Simulation summary

With r²SCAN, we obtain for Cd impurity in cubic tantalum metal (space group Im-3m) (remark: this method missed its lab check on differences between solutes) an equilibrium activation enthalpy of vacancy-assisted diffusion, with its most stable site as the zero of energy of 3.87 eV.

Calculations on dissolved Os in Ir (space group Fm-3m) with optB86b-vdW on r2SCAN geometries (remark: the same calculation in r2SCAN missed its lab check on differences between solutes) yield an equilibrium activation enthalpy of vacancy-assisted diffusion, with its most stable site as the zero of energy of 4.88 eV.

With RPBE on r2SCAN geometries, we obtain for Ni impurity in hexagonal osmium (space group P6_3/mmc) (remark: the same calculation in r2SCAN missed its lab check on differences between solutes) an equilibrium activation enthalpy of vacancy-assisted diffusion, with its most stable site as the zero of energy of 5.52 eV.